Calculated properties

Crystal; Symmetry; System; Method; Remark; Result
Sr2IrPt3Al4; P-4m2, no. 115; neutral interstitial iridium, 30-atom cell; r2SCAN+SOC; doubtful: a label or description may not fit the structure that was computed; DOS within ~0.4 eV of EF 0.395 states/eV per atom
(11-20)-oriented HfPdNiAl surface; P6_3mc, no. 186; 10.4 Å film; GAM; -; calculated band-gap energy 0.00 eV
SbTeCl; P3m1, no. 156; two-dimensional (2D) nanosheet, 2 layers; HISS+SOC; -; calculated band-gap energy 0.73 eV
Sr3Ir4Sn4; I-42m, no. 121; -; r2SCAN+SOC; -; DOS within ~0.4 eV of EF 0.468 states/eV per atom
MnNi6In; P4/mmm, no. 123; -; DFT (PBEsol); -; volume per atom 11.6 A^3/atom
BeCu2SiSe4; I-42m, no. 121; substitutional arsenic on the selenium site, 12.5% As; hybrid DFT (HSE06); -; "calculated largest energy gap near the Fermi level 0.893 eV; calculated HOMO-LUMO energy gap ΔEHL 0.000 eV"
orthorhombic ZnGeN2; Pna2_1, no. 33; substitutional tungsten on the zinc site, 1 in 8; DFT (PBEsol); -; ΔE_sub 4.92 eV
La2ZnSi; P2_1/m, no. 11; -; DFT (r2SCAN); -; "lattice constant a 6.130 angstrom; lattice constant b 4.173 angstrom; c-axis lattice parameter 8.855 angstrom; D_calc 5.752 g/cm³; avg. NN distance rNN 2.861 angstrom; lattice parameter β (conventional cell) 108.8 degrees"
(100)-oriented CaTaIr surface; P4/nmm, no. 129; 11.1 Å film; DFT (PBEsol); -; calculated band-gap energy 0.00 eV
GdFe2; Fd-3m, no. 227; substitutional manganese on the iron site, 1 in 16; DFT (r2SCAN); -; "DOS within ~0.4 eV of EF 0.930 states/eV per atom; spin polarization around the Fermi energy -59.09 %; net spin magnetization integrated over the cell 89.55 μ_B; maximum local spin moment 6.573 μ_B"
Au2Ag8Zn; C2/m; (001) surface, 12.3 Å film; GAM; -; DOS within ~0.2 eV of EF 0.276 states/eV per atom
SnSi2Ge3; Cc, no. 9; -; DFT (r2SCAN); -; "lattice constant a 7.010 angstrom; lattice constant b 12.17 angstrom; c-axis lattice parameter 6.991 angstrom"
ZrMo2VS8; Pmm2, no. 25; substitutional chlorine on the sulfur site (next to 2 Mo and 1 V), 1 in 16; r2SCAN+D3(BJ); -; "lattice constant a 3.256 angstrom; lattice constant b 12.15 angstrom; c-axis lattice parameter 5.694 angstrom; average distance from the impurity site to the 3 nearest atoms 2.479 angstrom; per-atom volume change ΔV/V0 0.302 %"
Ca2NH; R-3m, no. 166; -; hybrid DFT (HSE06); -; formation energy -0.79 eV atom⁻¹
NiAs-type AlAs; -; substitutional iron on the aluminum site, 1 in 18; DFT (PBEsol); -; "DOS within ~0.4 eV of EF 0.303 states/eV per atom; spin polarization around the Fermi energy -14.25 %; net spin magnetization integrated over the cell 0.895 μ_B; maximum local spin moment 0.902 μ_B"
SrCaRu2Ge2; P4mm; neutral Ca vacancy, 24-atom cell; DFT (PBEsol); -; DOS within ~0.4 eV of EF 0.561 states/eV per atom
stannite Cu2ZnSnSe4; -; substitutional hafnium on the copper site, 1 in 8; HSE03; doubtful; "net spin magnetization integrated over the cell 0.250 μ_B; maximum local spin moment 0.099 μ_B"
Mn2Ga; I4/mmm, no. 139; -; DFT (PBEsol); -; volume per atom 11.3 A^3/atom
TaRu6Ga5; Cmmm; -; rMS-RPBEl; -; DOS within ~0.4 eV of EF 0.638 states/eV per atom
GeFCl; P1, no. 1; neutral interstitial germanium, 36-atom cell; rVV10; -; "calculated largest energy gap near the Fermi level 1.599 eV; calculated HOMO-LUMO energy gap ΔEHL 1.599 eV"
CaMg3Ge8O20; Pm, no. 6; -; DFT (r2SCAN); doubtful; mh* (harmonic average over directions) 2.631 mₑ
(11-20)-oriented LiAgC2 surface; P-6m2, no. 187; 9.4 Å film; DFT (r2SCAN); -; calculated smallest valence-to-conduction band gap at the same k-point 2.093 eV
(100)-oriented VCr7 surface; I4/mmm, no. 139; 6.0 Å film; hybrid DFT (HSE06); -; work function 4.90 eV
BaCaPb4; Pnma; -; PET-MAD-S 1.6 (machine-learned potential); doubtful: the cell and its end members may not have kept one structure; alloy formation enthalpy from the Pnma parent compounds BaPb2 and CaPb2 7.573 meV per atom